First-principles data

PBEsol predicts that Te-site Se in Pb6S5Te (P2/m, No. 10) (1 in 4) has an energy of substitution of -0.53 eV. HSE06 predicts that Zr-site Nb in Ba2ZrTiO6 (P4mm, No. 99) (1 in 4) (remark: doubtful: it includes the strain energy of another functional's geometry) has an energy of substitution of 2.85 eV. r2SCAN+D3(BJ)+SOC predicts that Zr substituting for Ti in L12 TiIr3 (Pm-3m) (1 in 8) has an energy of substitution of 0.12 eV. PBEsol predicts that Si-site Ir in MgSiO3 ilmenite (1 in 14) has an energy of substitution of 7.49 eV.